Simulation summary

When SrAg3GaSe4 in P42/mmc, tetragonal is calculated with DFT (r2SCAN), the density is 6.11 g/cm³, the energy above competing phases is 251 meV/atom, the cohesive energy is 3.16 eV/atom and the states at Fermi level is 0.26 per eV per atom.
When LaMo3N5 in P21, monoclinic is calculated with DFT (r2SCAN), the formation energy is -0.96 eV/atom.
We ran r²SCAN+rVV10 on TlInSiF6 in Cmme and found that its volume is 15.9 Å³/atom.
When CoZr3S6 in Cm, monoclinic is calculated with DFT (r2SCAN), the density is 4.23 g/cm³, the energy above competing phases is 26 meV/atom and the cohesive energy is 5.54 eV/atom.
When Bi2RuO7 in C2/c, monoclinic is calculated with r²SCAN+rVV10, the computed band gap is 0.21 eV.
When ScNb3O6 in P-62m, hexagonal is calculated with DFT (r2SCAN), the density is 5.81 g/cm³, the energy above competing phases is 17 meV/atom and the cohesive energy is 6.97 eV/atom.
We ran r²SCAN+U on Ba8Mn3Os4WO24 in R-3m, rhombohedral and found that its bulk modulus is 147 GPa.
We ran PBEsol+DMFT at 600 K with a fixed double counting on Ca2MnAl3 in R-3m (double counting: fixed, bands: pbesol, kelvin: 600) and found that its magnetic ions' share of the states at the poorer edge of the gap by DMFT, taken as 0 if there is no gap or a wide band sets it is 0.00 % and its mean lasting moment of the Mn atoms by DMFT is 3.34 μB.
We ran DFT (r2SCAN) on a (100)-oriented surface of CoPd in Cmcm, orthorhombic and found that its work function is 4.56 eV.
When RuTeS in R-3 is calculated with r²SCAN+rVV10, the density is 7.82 g/cm³, the energy above competing phases is 143 meV/atom and the cohesive energy is 4.53 eV/atom.
We ran DFT (r2SCAN) on the (001) surface of Mn4Ni in I4/m and found that its surface energy is 1.77 J/m2.
When Co4Zn in I4/m, tetragonal is calculated with DFT (r2SCAN), the density is 8.89 g/cm³, the cohesive energy is 4.04 eV/atom and the states at Fermi level is 0.617 per eV per atom.
We ran DFT (r2SCAN) on CuInO in P3, trigonal and found that its formation energy is -0.95 eV/atom.
We ran DFT (r2SCAN) on YIn4N5 in R3m, rhombohedral and found that its volume is 15.6 Å³/atom.
We ran DFT (r2SCAN) on SrCuZnF7 in P21/c, monoclinic and found that its formation energy is -2.74 eV/atom.
When YCoC in P42/mmc, tetragonal is calculated with DFT (PBEsol), the shear modulus is 64 GPa and the Young's modulus is 168 GPa.